Simulation summary

Compound  Symmetry  System  Method  Surface energy per unit area [J/m^2]
silver aluminum sulfide  P3m1  (11-21) slab  r2SCAN+rVV10  0.71